DFT results

HSE06+D3(BJ) run on 1T-SiTe₂, [112̄0] axis strained uniaxially by +1% (remark: without LO-TO splitting) finished: top zone-centre optical mode = 364 cm^-1